First-principles data

Ag2GaBSe4 (I-4) / LDA (remark: doubtful) / hole mass (harmonic mean over directions) 0.611 m_e
tetragonal RbKCdS2 (I-4m2, tetragonal) / TASK / hole mass (harmonic mean over directions) 2.204 m_e